Simulation summary

crystal  system  functional  remark  result
amorphous In-Zn oxide (In:Zn = 5:1)  O atom (bonded to 4 In and 1 Zn at 2.21 to 2.38 Å), defect-free, quenched sample 1  r2SCAN meta-GGA  such values missed their lab check; a learned potential made the glass  quadrupole coupling C_Q of ¹⁷O 1.42 MHz; field-gradient asymmetry η 0.65
gaseous MoF(NH2)⁺  cation of: amidofluoromolybdenum  ωB97M-V//ωB97X-D3(BJ)  -  ground-state spin multiplicity 4